When the reaction O-H* + Ru(cymene)(chd) → O-Ru(cymene)(chd·H)* (Ru(cymene)(chd) = (1,3-cyclohexadiene)(p-cymene)ruthenium) at a full inhibitor layer of bis(dimethylamino)dimethylsilane (bound by SiMe2(NMe2)2 + H* → SiC4H12N* + C2H7N; 2.1 per nm²), less one molecule per cell, on amorphous SiO2 with 4.1 OH per nm² (1.45 nm² cell, gas at 10 Pa) is calculated with transition-state theory on rev-vdW-DF2//r2SCAN+rVV10 (remark: not checked against measurements; one patch of a glass that a learned potential made; the product can fall back, so it assumes a further step that takes 1 s; the reference layer relaxed to a lower form; the slab has a lower form; with estimated vibrations), the log10 of the net turnover frequency in s⁻¹ at 150 °C, neglecting competing reactions is -16.8, the log10 of the net turnover frequency in s⁻¹ at 250 °C, neglecting competing reactions is -16.7 and the log10 of the net turnover frequency in s⁻¹ at 350 °C, neglecting competing reactions is -16.7. When the reaction Hacac → acac* + H* (by O-H scission; Hacac = acetylacetone (enol)) on a-Al2O3 with a surface OH coverage of 7.2 per nm² (A = 1.11 nm², P = 10 Pa) is calculated with transition-state theory on ωB97M-V//r2SCAN+rVV10 (remark: r2SCAN+rVV10 missed its lab check on sticking probabilities; a lower path may exist; one patch of a glass that a learned potential made; the product can fall back, so it assumes a further step that takes 1 s; the slab has a lower form; with estimated vibrations), the log10 of the net turnover frequency in s⁻¹ at 150 °C, neglecting competing reactions is -3.2, the log10 of the net turnover frequency in s⁻¹ at 250 °C, neglecting competing reactions is -3.8, the log10 of the net turnover frequency in s⁻¹ at 350 °C, neglecting competing reactions is -5.5 and the log10 of the net turnover frequency in s⁻¹ at 450 °C, neglecting competing reactions is -6.8. We ran transition-state theory on rev-vdW-DF2//r2SCAN+rVV10 on the reaction C6H9* + H2 → hexyne + H* at a full inhibitor layer of 3-hexyne (bound by hexyne → C6H9* + ½ H2; 3.2 per nm²) on bare Ru(0001) (1.57 nm² cell, gas at 10 Pa) (remark: r2SCAN+rVV10 missed its lab check on layers' densities and losses; a barrierless path may exist; a higher saddle may lie on the way; the loss may only thin the layer) and found that its log10 of the net turnover frequency in s⁻¹ at 150 °C, neglecting competing reactions is -10.3, its log10 of the net turnover frequency in s⁻¹ at 250 °C, neglecting competing reactions is -6.5, its log10 of the net turnover frequency in s⁻¹ at 350 °C, neglecting competing reactions is -4.0 and its log10 of the net turnover frequency in s⁻¹ at 450 °C, neglecting competing reactions is -2.3. We ran transition-state theory on r2SCAN+rVV10 on the reaction O-H* + HfCp2Cl2 → O-Hf(C5H5)Cl2* + CpH (HfCp2Cl2 = dichlorobis(cyclopentadienyl)hafnium) on β-Si3N4(0001) with 6.0 × 10¹⁴ cm⁻² OH and 6.0 × 10¹⁴ cm⁻² NH (A = 1.50 nm², P = 10 Pa) (remark: this method missed its lab check on sticking probabilities; the slab has a lower form; with estimated vibrations) and found that its log10 of the net turnover frequency in s⁻¹ at 150 °C, neglecting competing reactions is -11.5, its log10 of the net turnover frequency in s⁻¹ at 250 °C, neglecting competing reactions is -9.5, its log10 of the net turnover frequency in s⁻¹ at 350 °C, neglecting competing reactions is -8.2 and its log10 of the net turnover frequency in s⁻¹ at 450 °C, neglecting competing reactions is -7.1. When the reaction O-H* + Hf(NMe2)4 → O-Hf(NMe2)3* + HNMe2 (Hf(NMe2)4 = tetrakis(dimethylamido)hafnium) on hydroxylated monoclinic HfO2(-111), with 2.3 terminal OH and 2.3 bridging OH per nm² (1.31 nm² cell, gas at 10 Pa) is calculated with transition-state theory on optB88-vdW//r2SCAN+rVV10 (remark: r2SCAN+rVV10 missed its lab check on sticking probabilities), the log10 of the net turnover frequency in s⁻¹ at 150 °C, neglecting competing reactions is 4.1, the log10 of the net turnover frequency in s⁻¹ at 250 °C, neglecting competing reactions is 4.1, the log10 of the net turnover frequency in s⁻¹ at 350 °C, neglecting competing reactions is 4.0 and the log10 of the net turnover frequency in s⁻¹ at 450 °C, neglecting competing reactions is 4.0. We ran transition-state theory on optB88-vdW//r2SCAN+rVV10 on the reaction [CH3S]* + Mo(CO)6 → [CH3S]Mo(CO)5* + CO at a full inhibitor layer of methanethiol (bound by MeSH → CH3S* + ½ H2; 8.1 per nm²) on bare W(110) (1.48 nm² cell, gas at 10 Pa) (remark: not checked against measurements; a higher saddle may lie on the way; a product has no bond to the surface, and might desorb; from a constrained structure, not a true saddle; with estimated vibrations) and found that its log10 of the net turnover frequency in s⁻¹ at 150 °C, neglecting competing reactions is -32.5, its log10 of the net turnover frequency in s⁻¹ at 250 °C, neglecting competing reactions is -26.8 and its log10 of the net turnover frequency in s⁻¹ at 350 °C, neglecting competing reactions is -22.9. When the reaction MoOCl4 → MoCl4* + O* at a full inhibitor layer of acetylacetone (enol) (bound by Hacac → C5H7O2* + ½ H2; 3.3 per nm²) on bare Mo(110) (1.54 nm² cell, gas at 10 Pa) is calculated with transition-state theory on rev-vdW-DF2//r2SCAN+rVV10 (remark: not checked against measurements; each molecule is taken to wait as the bound ion; from a constrained structure, not a true saddle; other bonds change too; the adsorbed precursor is ionized, so this holds only at about one per cell; the inhibitors move aside, over an unknown barrier; the product can fall back, so it assumes a further step that takes 1 s; with estimated vibrations), the log10 of the net turnover frequency in s⁻¹ at 250 °C, neglecting competing reactions is -9.8, the log10 of the net turnover frequency in s⁻¹ at 400 °C, neglecting competing reactions is -8.8 and the log10 of the net turnover frequency in s⁻¹ at 550 °C, neglecting competing reactions is -9.6.